Simulation summary

Crystal  Space group  System  Theory  Remark  Result  experiment
Ca3MgPd8  R3m  -  LDA  -  density of states within about 0.4 eV of the Fermi level 0.608 states/eV per atom  -
GaTi4SiC2  P-6m2, No. 187  Hg_Ga center, 1 in every 4 substituted  LDA  -  density of states within about 0.4 eV of the Fermi level 0.406 states/eV per atom  -
ordered Bi2S0.5TeSe1.5  Cm, No. 8  -  GLLB-SC  -  electron effective mass 0.18 electron masses  -
indium selenide (In3Se)  R-3m, No. 166  (10-10) face, 6.8 Å slab  r²SCAN  -  density of states within about 0.2 eV of the Fermi level 0.304 states/eV per atom  -
magnesium iridium germanide (MgIrGe)  P-62m, No. 189  Al_Ge center (next to 3 Ir and 6 Mg), 1 in every 9 substituted  HSE06  doubtful: it includes the strain energy of another functional's geometry  substitution energy 0.14 eV  -
CaV2Ga4  I4/mmm  neutral V vacancy, 28-atom cell  PBEsol  doubtful: the cells may be in different spin or electronic states, so their differences needn't come from the stated change  density of states within about 0.4 eV of the Fermi level 0.586 states/eV per atom  -
gallium aluminum phosphide (Ga5Al2P7)  R3m, No. 160  -  r²SCAN  -  lattice constant a 3.861 Å; lattice constant c 66.20 Å  -
PtCu3  Pm-3m  Y substituting for Pt, 1 in 8  PBEsol  -  substitution energy 0.68 eV  -
Co2Pt intermetallic  Pnma, No. 62  -  mBEEF  -  magnetic moment 1.40 μB per atom  -
In3Al2GaSb6  P31m  -  MACE-MPA-0 (machine-learned potential)  -  formation energy -0.13 eV per atom  -
Sc6Ag5Sn intermetallic  -  (001)-oriented film, roughly 7 Å in thickness, corresponding to a {110} face of the cubic parent  r²SCAN  -  density of states within about 0.2 eV of the Fermi level 0.956 states/eV per atom  -
lanthanum gold oxide (LaAuO)  R-3m, No. 166  -  r2SCAN+D3(BJ)-ATM  -  hole mass (harmonic mean over directions) 1.051 m_e  -
L12 Cu3Au  -  Rh_Cu center, doped with 16.7% rhodium  r2SCAN+SOC  -  density of states within about 0.4 eV of the Fermi level 0.433 states/eV per atom  -
Si15Cl  R-3m, No. 166  close dopant pair  PBEsol  doubtful  interaction energy of the pair (negative for attraction) -2.131 eV  -
Ba2SH2(10-11) surface  P-3m1, No. 164  10.2 Å slab  HSE06  -  ionization energy 3.70 eV  -
Hf2ZrSe4Te2  Cm  sheet, 2 layers  LDA  -  work function 5.17 eV  -
DyBa2SbO6  Fm-3m, No. 225  -  MS1  -  formation energy -2.75 eV per atom  -
magnesium copper oxide (Mg5CuO6)  C2/m, No. 12  -  r2SCAN+rVV10  -  largest spin moment on one atom 0.681 μB  -
Pd6Ga6Al2Cd  R-3  -  PBEsol  doubtful  density of states within about 0.4 eV of the Fermi level 0.273 states/eV per atom  -
Pt3AuZn2 intermetallic  P4/mmm, No. 123  -  r2SCAN+SOC  -  density of states within about 0.2 eV of the Fermi level 0.321 states/eV per atom  -
AuHf  P4/nmm  -  r²SCAN  -  lattice constant a 3.484 Å; lattice constant c 6.324 Å  a = 3.46 Å (TiCu type (B11))
fergusonite TaYO4  C2/c, No. 15  Mo_Ta center, doped with 25% molybdenum  r2SCAN+D3(BJ)-ATM  -  net spin moment of the cell 1 μB; largest spin moment on one atom 0.546 μB  -
Sn2Zr3Se8  C2/m  (110) surface, 13.3 Å film  HSE06  -  ionization energy 5.59 eV  -
barium magnesium phosphide (Ba2MgP2)  Cmc21, No. 36  -  r²SCAN  -  lattice constant a 4.483 Å; lattice constant b 16.98 Å; lattice constant c 8.052 Å  -